According to MACE-MPA-0 (machine-learned potential), Ta3W2Ru5 (space group P2/m, monoclinic) has an average volume per atom of 15.6 Å³/atom.

At the PBEsol level, YGaAl2N4 (space group C2/m, monoclinic) (-0.5% axial strain in the [100] direction) shows a CBM effective mass of 0.44 m₀.

At the LDA level, MoNbTe4 (space group P-6m2, hexagonal) (remark: doubtful: it includes the strain energy of another functional's geometry) shows an E_form of -0.36 eV per atom.

At the PBEsol level, NaLaTi2O6 (space group P4/mmm, tetragonal) (remark: doubtful) shows a hole effective mass (harmonic mean over directions) of 1.211 m₀.

According to PET-OMat-S (machine-learned potential), Co3TeO6 (space group R3, rhombohedral) (remark: not the ground state) has a G_VRH of 55.53 GPa, a Young's modulus (Voigt–Reuss–Hill average) of 147.8 GPa, an elastic stiffness constant C11 of 247.8 GPa, an elastic stiffness constant C12 of 126.2 GPa, an elastic stiffness constant C13 of 91.99 GPa and an elastic stiffness constant C33 of 210.2 GPa.

According to RPBE+D3+SOC, AgAlO2 (space group R3m, rhombohedral) (P = 3 GPa) has a hole effective mass (harmonic mean over directions) of 1.385 m₀.

According to MS2, Hf2ZrTiO8 (space group Cmm2, orthorhombic) has a calculated band-gap energy of 2.88 eV.

At the PBE level, an atomically thin sheet of WTaS4 shows a mean nearest-neighbour (NN) spacing of 2.436 Å, a thickness d from the bottommost to the topmost atom of 3.136 Å, a lattice parameter along the a axis of 3.272 Å, a b lattice parameter of 5.684 Å and a mean bond length between the Ta site and its 6 nearest neighbours of 2.465 Å.